At the BEEF-vdW level, Zn2InAl2 [I4/mmm, no. 139] shows a lowest optical phonon at the zone centre (negative if imaginary) of 64.32 cm⁻¹.
At the PBEsol level, a (110) slab of Nb5Mo3 [P4/mmm, no. 123] (9.1 Å thin film) shows a work function of 4.5 eV.
According to PET-OMat-S (machine-learned potential), W4Mo3 [R3m, no. 160] has a shear modulus (Hill average) of 132.1 GPa, a Young's modulus (Hill average) of 341.6 GPa, an elastic constant C11 of 445.8 GPa, an elastic constant C12 of 184.0 GPa, an elastic constant C13 of 193.8 GPa and an elastic constant C33 of 437.5 GPa.
According to r2SCAN+SOC, substitutional rhenium on the tantalum site in TaMoN [P4/nmm, no. 129] (1 out of 8) has a substitution energy of 3.5 eV.
According to PBEsol, substitutional cadmium on the zinc site in ZrCo2Zn [P4/mmm, no. 123] (1 out of 8) has a density of states within about 0.4 eV of the Fermi level of 0.340 states/eV per atom.
According to PBEsol, Ni substituting for Cu in BaCuSn [P63/mmc] (1 in 8) has a substitution energy of 0.2 eV.
According to HSE06, a (100) slab of LuCuO3 [Pnma, no. 62] (12.2 Å thin film) has a surface energy of 1.0 J/m².
According to HSE06, the (101) surface of Ca4SnP [P4/mmm] (12.3 Å film) has a calculated band gap of 0.0 eV.